DFT results

We ran MACE-MPA-0 (machine-learned potential) on WZrS4 (space group I-4) and found that its lowest optical phonon at the zone centre (negative if imaginary) is 56.55 cm⁻¹.
When GaP (space group R-3m) (ε_biax = +2.4% in the (0001) plane) is calculated with DFT (PBEsol), the lowest optical phonon at the zone centre (negative if imaginary) is 70.64 cm⁻¹.
We ran PET-OMat-S (machine-learned potential) on marcasite FeTe2 (space group Pnnm) (+2% uniaxial strain along [010]) and found that its lowest optical phonon at the zone centre (negative if imaginary) is 107.0 cm⁻¹.
We ran PET-OMat-S (machine-learned potential) on BeLa2Sb2Te (space group P-6m2) and found that its lowest optical phonon at the zone centre (negative if imaginary) is 22.86 cm⁻¹.